Simulation summary

triiron silicide (Fm3̄m), calculated at 600 K | r²SCAN | cubic anharmonicity of the forces at classical thermal amplitudes as a percentage of the harmonic term 20 | Γ_4ph as a percentage of Γ_total for heat-carrying phonons 8 | percentage of κ_lat carried by phonon coherences 11
Sn2SiS4 (P21/c), electrons | HSE06+SOC | max. power factor/τ (T = 300 K) 14 ×10¹⁰ W/(m K² s) | max. power factor/τ (T = 600 K) 31 ×10¹⁰ W/(m K² s) | max. power factor/τ (T = 900 K) 40 ×10¹⁰ W/(m K² s)